DFT results

Crystal	Symmetry	Theory	Remark	Formation energy from the elements [eV per atom]
Hf3TaCN3	Pm-3m, No. 221	OFR2	-	-1.6
Zr4PtCu	I422	DFT-r2SCAN	-	-0.5
Si13C	I-4m2, No. 119	rVV10	doubtful: it includes the strain energy of another functional's geometry	0.1
ZnGe	Cmc21	DFT (LDA)	-	0.2
Tl2Pb2S3	C2/m, No. 12	rVV10	-	-0.5
LaTaO4	Cmc21	DFT-HSE06	-	-3.4
ZnPbP2	I-42d, No. 122	WC	-	0.0
RuNi3	I4/mmm, No. 139	DFT-r2SCAN	-	0.1
Ga2Al2B2Sb3P3	C2, No. 5	LAK	doubtful: it includes the strain energy of another functional's geometry	-0.1
CaMg2Al2Se6	P1	optPBE-vdW	-	-1.2
CsTlGeCl5Br	Imm2, No. 44	r2SCAN+SOC	-	-1.3
KZnSb	P-6m2, No. 187	PET-MAD-S 1.6 (machine-learned potential)	-	-0.5
Y3O4I	P4/mmm	DFT-r2SCAN	-	-3.5
TaMo7	I4/mmm, No. 139	PET-OMat-S (machine-learned potential)	-	-0.1
HfTiSnPtSe8	P2/m, No. 10	DFT-r2SCAN	doubtful: it includes the strain energy of another functional's geometry	-0.9
ScHfTi2O4	P2/m, No. 10	MS2	doubtful: it includes the strain energy of another functional's geometry	-2.5